First-principles data

Q: What does PBEsol give for Zr₅Se₅O₃ (space group Cm) (remark: doubtful: the cell and its end members may not have kept one structure)?
A: The alloy formation enthalpy from the R-3m parent compounds Zr₅O₈ and Zr₅Se₈ is 27.75 meV atom⁻¹.